{"formula": "Ti6BC3", "sg": "Amm2", "case": "on the lattice of Mo6BC3", "xc": "DFT (LDA)", "density of states within about 0.2 eV of the Fermi energy [states/eV per atom]": 0.696}